Calculated properties

## amorphous Sb17Ge9Se74
r2SCAN+rVV10 results
remark: a learned potential made the glass
mass density: 4.63 g/cm^3

## amorphous Ge35As17Te48
r2SCAN+rVV10 results
remark: a learned potential made the glass
mass density: 5.35 g/cm^3

## amorphous Ta76Co13W11
r²SCAN results
remark: a learned potential made the glass
mass density: 15.910 g/cm^3
average CN: 12.667
bond length averaged over all bonds: 2.926 Å
ΔE_form: 0.136 eV per atom

## amorphous 29Al2O3–23.7La2O3–36.6HfO2–10.7ZrO2 (mol%)
r2SCAN+rVV10 results
remark: a learned potential made the glass
mass density: 6.13 g/cm^3

## amorphous W63Ti19Al18
r²SCAN results
remark: a learned potential made the glass
mass density: 13.260 g/cm^3
average CN: 12.64
bond length averaged over all bonds: 2.865 Å
ΔE_form: 0.187 eV per atom

## amorphous 81ZrO2–19BaO (mol%)
r2SCAN+rVV10 results
remark: a learned potential made the glass
mass density: 5.360 g/cm^3
Young's modulus (Y): 108.824 GPa
average cation CN: 6.549
bond length averaged over all bonds: 2.283 Å
ΔE_form: -3.604 eV per atom

## amorphous Zr53Ni30Hf17
r²SCAN results
remark: a learned potential made the glass
mass density: 8.383 g/cm^3
average CN: 12.39
bond length averaged over all bonds: 3.011 Å
ΔE_form: -0.160 eV per atom

## amorphous Ti69Ir25Zr6
r²SCAN results
remark: a learned potential made the glass
mass density: 8.593 g/cm^3
average CN: 12.623
bond length averaged over all bonds: 2.889 Å
ΔE_form: -0.458 eV per atom